{"compound": "TaNbW2", "space_group": "P2/m", "system": "+3% uniaxial strain along [010]", "method": "PBE", "a [angstrom]": 2.776, "unit-cell parameter b [angstrom]": 4.708, "lattice parameter c [angstrom]": 5.322, "ρ_calc [g/cc]": 15.56, "mean NN distance [angstrom]": 2.772, "smallest first-neighbour distance of tantalum [angstrom]": 2.776}
{"compound": "anatase TiO2", "system": "+1% uniaxial strain along [110]", "method": "PBEsol", "total energy per atom referenced to zero strain [meV/atom]": 0.584, "tension-positive uniaxial stress [GPa]": 1.716}
{"compound": "CoAg2Al", "space_group": "P3m1", "system": "at 15 GPa", "method": "PBEsol", "calculated band gap Eg [eV]": 0.0}
{"compound": "Nb4C3N", "space_group": "Pmm2", "method": "r²SCAN", "ρ_calc [g/cc]": 7.691, "mean NN distance [angstrom]": 2.249}